NaAgI2 (space group P4/mmm, #123) by r2SCAN+rVV10 -> theoretical min. direct gap 2.56 eV
RbKPdP2 (space group Cmcm, #63), (100) surface plane by r2SCAN+rVV10 (remark: perhaps lowered by a distortion) -> surface energy σ 0.49 J/m2
CuNi3O4 (space group Cmmm) by r2SCAN+U -> theoretical min. direct gap 0.92 eV
K4Te3S3 (space group P1) by DD-RSH-CAM with spin-orbit coupling -> theoretical Eg^dir − Eg (DD-RSH-CAM) 0.16 eV
Na4MgAlAs3 (space group P2_1/c, #14) by r²SCAN -> ρ 3.13 g/cm^3, decomposition energy (negative if stable) 0 meV per atom, cohesive energy Ec 2.73 eV/atom
LiHfFeAs (space group F-43m) by HSE -> theoretical min. direct gap 2.56 eV
La2NpO4S (space group P4/mmm, #123) by r2SCAN+U -> ω_max(Γ) without LO-TO splitting 589 cm⁻¹, ratio of strongest-line to total infrared intensity (I_max/I_tot) 57 %, IIR of the most intense line 4243 km/mol per formula unit, volume-normalised total infrared band strength 53.71 km/mol per Å³, frequency ω of the phonon with the highest infrared intensity 300 cm⁻¹
Rb8Ge4Sb4O3S13I4 (space group P1), gap: HSE06, wavelength: 193, period: 100, width: 26, height: 150 by r2SCAN+rVV10 with the gap of HSE06, with independent particles -> thin-film refractive index (n) at λ = 193 nm 2.24, film extinction coefficient at 193 nm 1.18
Zr2Ag5B2 (space group P-3m1) by r²SCAN -> average volume per atom 16.1 Å3/atom
Ta9IrSb2 (space group P-4m2) by r2SCAN+rVV10 -> ρ 16.12 g/cm^3, decomposition energy (negative if stable) 40 meV per atom, cohesive energy Ec 7.62 eV/atom, density of states at the Fermi energy 0.63 per eV per atom
PbMoO4 (lead molybdenum oxide) (space group I4_1/amd, #141), temperature: 300 by Boltzmann equation in r2SCAN -> ⟨Γ/ω⟩ (phonon BTE, r2SCAN, 300 K) 12.24 %
PtBe5 (space group F-43m, #216) by r²SCAN -> bulk elastic modulus 174 GPa
Co4Rh2O9 (space group P-3c1, #165) by r²SCAN -> average volume per atom 9.2 Å3/atom
Ti2CoCuSn2 (space group P-4m2, #115) by r²SCAN -> bulk elastic modulus 129 GPa
cubic BaNbO3 by r²SCAN -> transport spin polarisation Pt (negative for minority spin) 0.00 %, minimum directional plasma frequency 4.69 eV, largest principal plasma frequency 4.69 eV, bulk resistivity times mean free path, ρ0λ 15.2 10⁻¹⁶ Ω m², (ρλ)_min (best transport axis) 15.2 10⁻¹⁶ Ω m², resistivity × electron MFP, worst axis 15.2 10⁻¹⁶ Ω m²
LiMnF3 (space group P-3c1, #165) by r2SCAN+U -> ρ 3.74 g/cm^3
BaWO3F2 (space group P21), gap: HSE06, wavelength: 355, thickness: 500 by r2SCAN with independent particles and HSE06's gap -> polarization anisotropy of the absorption onset 0.32 eV, abs. coeff. (355 nm) 0.00 per μm, maximum theoretical power conversion efficiency (PCE) of a solar absorber layer 500 nm thick 0.0 %, IPA optical dielectric constant 3.19, νd 33.6
monoclinic titanium(II) oxide by r2SCAN+U -> formation energy from the elements -2.60 eV/atom [measured: formation enthalpy -542.66 kJ/mol, or -2.8121 eV/atom (alpha)]
RbAgCdTe2 (space group Pnma, #62), (103) surface plane by r2SCAN+rVV10 -> surface energy σ 0.40 J/m2
Sr3Hg2H4 (space group I4/mmm, #139) by r²SCAN -> reflectivity difference ΔR between polarisations at λ = 555 nm 27 points
Cs2SnGeTe4 (space group C2, #5) by r2SCAN+rVV10 -> net magnetic moment μ 0.00 μB/atom
SrSn4 (space group Cmcm, #63) by r²SCAN -> ρ 6.44 g/cm^3, decomposition energy (negative if stable) 69 meV per atom, cohesive energy Ec 3.26 eV/atom, density of states at the Fermi energy 0.46 per eV per atom
Nb2IrAl3 (space group P6_3/mmc, #194), (10-10) surface plane by GGA-PBEsol -> workfunction 3.96 eV
Ti3MoC3 (space group Cmcm, #63) by r²SCAN -> bandwidth of hyperbolic dispersion 0.00 eV, C* 3, CIELAB L* 75, CIELAB red–green component 1, colour coordinate b* 3, minimum ħω_p over polarizations 2.73 eV